Task: estimate the GW (G0W0 from r2SCAN) result for Zn2GeSiN4 (space group No. 82).
Answer: calculated band gap 4.3 eV

Q: What does r2SCAN+rVV10 give for InMo6Te6 (space group C2/m)?
A: The volume is 27 Å³ per atom.